tetragonal Ti$_2$Lu$_2$O$_5$Se$_2$ (I4/mmm, tetragonal)
functional: DD-r2SCANH with spin-orbit coupling
DD-r²SCANH E$_g$(min. direct) − E$_g$(fundamental): 0.00 eV

BePO3F (P1)
functional: DD-r2SCANH
DD-r²SCANH E$_g$(min. direct) − E$_g$(fundamental): 0.04 eV

tetragonal Cs$_2$GeI$_2$Cl$_4$ (I4/mmm, tetragonal)
functional: DD-r2SCANH with spin-orbit coupling
DD-r²SCANH E$_g$(min. direct) − E$_g$(fundamental): 0.00 eV

tetragonal Ba$_2$SiP$_4$ (I$\bar{4}$2d, tetragonal)
functional: DD-r2SCANH with spin-orbit coupling
DD-r²SCANH E$_g$(min. direct) − E$_g$(fundamental): 0.38 eV

CdSiP2 (I-42d)
functional: DD-r2SCANH with spin-orbit coupling
DD-r²SCANH E$_g$(min. direct) − E$_g$(fundamental): 0.00 eV

rhombohedral HgPbCa$_3$O$_6$ (R$\bar{3}$c, rhombohedral)
functional: DD-r2SCANH with spin-orbit coupling
DD-r²SCANH E$_g$(min. direct) − E$_g$(fundamental): 0.07 eV

trigonal K$_3$As$_5$O$_9$ (P31m, trigonal)
functional: DD-r2SCANH with spin-orbit coupling
DD-r²SCANH E$_g$(min. direct) − E$_g$(fundamental): 0.02 eV

pretulite (scandium phosphate)
functional: DD-r2SCANH
DD-r²SCANH E$_g$(min. direct) − E$_g$(fundamental): 0.29 eV

MgSn2F6 (R3)
functional: DD-r2SCANH with spin-orbit coupling
DD-r²SCANH E$_g$(min. direct) − E$_g$(fundamental): 0.00 eV

Na3Bi2(PO4)3 (P63/m)
functional: DD-r2SCANH with spin-orbit coupling
DD-r²SCANH E$_g$(min. direct) − E$_g$(fundamental): 0.00 eV

PtSiS (Pca21)
functional: DD-r2SCANH with spin-orbit coupling
DD-r²SCANH E$_g$(min. direct) − E$_g$(fundamental): 0.41 eV

orthorhombic ordered Zr$_{0.5}$Ti$_{0.5}$NCl (Pmm2, orthorhombic)
functional: DD-r2SCANH with spin-orbit coupling
DD-r²SCANH E$_g$(min. direct) − E$_g$(fundamental): 0.00 eV

tetragonal Al$_2$BaTe$_4$ (I422, tetragonal)
functional: DD-r2SCANH with spin-orbit coupling
DD-r²SCANH E$_g$(min. direct) − E$_g$(fundamental): 0.43 eV

rhombohedral ScZn$_3$RbS$_5$ (R3m, rhombohedral)
functional: DD-r2SCANH with spin-orbit coupling
DD-r²SCANH E$_g$(min. direct) − E$_g$(fundamental): 0.73 eV

RaBaHf2O6 (P4/mmm)
functional: DD-r2SCANH with spin-orbit coupling
DD-r²SCANH E$_g$(min. direct) − E$_g$(fundamental): 0.00 eV

monoclinic Na$_4$CO$_3$F$_2$ (C2, monoclinic)
functional: DD-r2SCANH
DD-r²SCANH E$_g$(min. direct) − E$_g$(fundamental): 0.09 eV

LuSF (P4/nmm)
functional: DD-r2SCANH with spin-orbit coupling
DD-r²SCANH E$_g$(min. direct) − E$_g$(fundamental): 0.00 eV

LiCu2VO4 (Pc)
functional: DD-r2SCANH with spin-orbit coupling
DD-r²SCANH E$_g$(min. direct) − E$_g$(fundamental): 0.16 eV

tetragonal Si$_2$O$_3$F$_2$ (I$\bar{4}$2d, tetragonal)
functional: DD-r2SCANH
DD-r²SCANH E$_g$(min. direct) − E$_g$(fundamental): 0.00 eV

Bi2O2Se (I4/mmm)
functional: DD-r2SCANH with spin-orbit coupling
DD-r²SCANH E$_g$(min. direct) − E$_g$(fundamental): 0.85 eV

orthorhombic BiSrO$_2$Br (Cmcm, orthorhombic)
functional: DD-r2SCANH with spin-orbit coupling
DD-r²SCANH E$_g$(min. direct) − E$_g$(fundamental): 0.17 eV

monoclinic Te$_6$ICl$_2$ (Cm, monoclinic)
functional: DD-r2SCANH with spin-orbit coupling
DD-r²SCANH E$_g$(min. direct) − E$_g$(fundamental): 0.15 eV

triclinic RbP$_3$O$_8$ (P1, triclinic)
functional: DD-r2SCANH with spin-orbit coupling
DD-r²SCANH E$_g$(min. direct) − E$_g$(fundamental): 0.00 eV

monoclinic KPbO$_4$B (P2$_1$/m, monoclinic)
functional: DD-r2SCANH with spin-orbit coupling
DD-r²SCANH E$_g$(min. direct) − E$_g$(fundamental): 0.13 eV